According to PET-OMat-S (machine-learned potential), Ti in Im-3m has a ΔE vs. HCP of 101.4 meV/atom.